First-principles data

Co₂₁PdAl₁₇Te₂ [I4mm] | DFT-r2SCAN | ΔE_f -0.4 eV per atom